zinc-blende GaAs (F-43m), B on Ga's site next to a vacancy of Ga, charge -1, Cs symmetry by RPBE at r²SCAN's lattice → mean distance from B to 4 As neighbours (for the defect's B, 64-site cell, one k-point) 2.159 Å